First-principles data

The reaction Si-H + H2S → Si-SH + H2 of one molecule with one Si-H bond in amorphous Si40C44H60 (SiC:H, [H] = 42 at.%) (for a single site chosen for its low-energy product, bond length 1.49 Å, the Si under attack bound to 1 H and 3 C and the departing H to 1 Si) was studied in r2SCAN+rVV10 (remark: barely checked against measurements; the glass is a bond-switching model; probably about 0.2 eV too low, to judge by coupled cluster on molecules), where its relative TS energy ΔETS (w.r.t. the gas-phase reactant and guest-free glass) equals 1.98 eV and its barrier to reaction from the molecule's energetically most favourable state beside the bond equals 1.33 eV.

Within PBE0-D3(BJ) on r2SCAN+rVV10 geometries, the reaction As-Se + H2 → As-H + H-Se of one molecule with one As-Se bond in a-As2Se3 (at one 2.46 Å bond picked as typical, with the attacked As bonded to 3 Se, and the leaving Se to 1 Se and 1 As at an angle of 108° to the bond) (remark: barely checked against measurements; a learned potential made the glass; other bonds change too; probably about 0.2 eV too low, to judge by coupled cluster on molecules) is found to have a relative TS energy ΔETS (w.r.t. the gas-phase reactant and guest-free glass) of 1.88 eV and a barrier to reaction from the molecule's energetically most favourable state beside the bond of 1.50 eV.